{"formula": "Ti4CO5", "sg": "C2/m", "case": "neutral O monovacancy (V(O))", "xc": "r2SCAN", "total magnetic moment change ΔM upon vacancy formation [Bohr magnetons]": 1.51}
{"formula": "BiInAu2", "sg": "Pm", "xc": "HSE06", "theoretical energy gap [eV]": 0.00}
{"formula": "InAlN2", "sg": "Pna21", "xc": "evGW0", "theoretical energy gap [eV]": 3.21, "measured": "Al0.5In0.5N (alloy, wurtzite, P63mc): optical gap = 2.56 eV (film, sputtered on sapphire, degenerate n-type 10^20-10^21 cm-3, Burstein-Moss shifted)"}
{"formula": "Ba3As2O6", "sg": "R-3m", "case": "spin-restricted", "xc": "r2SCAN", "E_form [eV/atom]": -2.43}